Calculated properties

Crystal; Symmetry; Functional; Remark; ΔHf [eV per atom]
ordered GaP0.8Sb0.2; I-4, tetragonal; DFT (LDA); doubtful: it includes the strain energy of another functional's geometry; -0.34